First-principles data

RPBE predicts that Al at the Σ11 (332) symmetric tilt boundary about [1-10] in fcc Cu (with 0.83 solute atoms per square nanometre) (remark: the same calculation in r2SCAN missed its lab check) has a strongest-binding-site segregation energy, relative to the most stable site in bulk Cu (negative if bound) of -0.07 eV.